NiSe$_2$V$_2$O$_{10}$ (P$\bar{1}$, triclinic) by r2SCAN+rVV10 -> largest spin moment on one atom 1.649 μB